r²SCAN predicts that intermetallic CaYIr$_{4}$ (F-43m) has a colour CIELAB (L*) of 87, a colour CIELAB (a*) of 0.00, a colour CIELAB (b*) of 1 and a colour CIELAB (C*) of 1.

r²SCAN gives CsFe$_{4}$HC$_{13}$O$_{13}$ (Cc) a r2SCAN gap without the coupling of 1.75 eV.

r2SCAN+rVV10 shifted to the HSE06 gap gives Rb3NdY2S6 (C2/m) (remark: 4f levels left out) an onset of direct absorption at 1 per μm of 3.79 eV, a calculated onset above band gap of 0.58 eV, an onset of direct absorption at 10 per μm of 3.87 eV, a direct absorption at 589 nm of 0.00 per μm and an efficiency of an ideal solar cell 0.5 μm thick by direct absorption of 0.3 %.

r2SCAN+rVV10 gives sodium hafnium telluride (Na$_{2}$HfTe$_{3}$) (C2/m) an electron effective mass of 0.85 m_e.